The (011) facet of Pt2BP7F24 (Pm) was studied in r2SCAN+rVV10, where its specific surface energy equals 0.1 J/m2.

Within r2SCAN+rVV10, the (100) surface of BaAgZnAlTe4 (I-4) is found to have a specific surface energy of 0.4 J/m2.

Within r2SCAN meta-GGA, Cu4Zr6N6Se5 (R-3m) is found to have a bulk modulus B0 of 139 GPa.

Within r2SCAN meta-GGA, Hf9ZrInGa3C6Sb (P3m1) is found to have a weighted surface energy γ̄ (Wulff shape) of 0.75 J/m2, a proportion of the equilibrium particle surface occupied by the dominant facet type of 72 %, an equilibrium morphology flatness of 4.81, an elongation of the equilibrium morphology of 1, a Wulff shape sphericity Ψ of 0.61 and a formation energy of a 5 nm nanoparticle of -0.704 eV atom⁻¹.

Within r2SCAN+rVV10, K4Mg2SiAs4 (I-42m) is found to have an E_f of -0.7 eV atom⁻¹.

Within HSE06 hybrid DFT, Mg3HgO2F4 (Ibca) is found to have an E_f of -2.7 eV atom⁻¹.

Within r2SCAN+U, Ba2CaCrO6 (Fm-3m) is found to have an atomic volume of 14 Å³ per atom.

Within r2SCAN meta-GGA, KC2Sb (Immm) is found to have a bulk modulus B0 of 47 GPa.

The (113) facet of MgPd5Te (P4/mmm) was studied in DFT (PBEsol), where its specific surface energy equals 1.3 J/m2.

Cu2S3 (C2) was studied in r2SCAN+rVV10, where its E_f equals -0.1 eV atom⁻¹.

The (120) facet of Sc2Ti3Ge4 (Pnma) was studied in r2SCAN meta-GGA, where its specific surface energy equals 1.7 J/m2.

Within r2SCAN meta-GGA, the (201) facet of Zr2TiN4 (Pnma) is found to have a specific surface energy of 1.5 J/m2.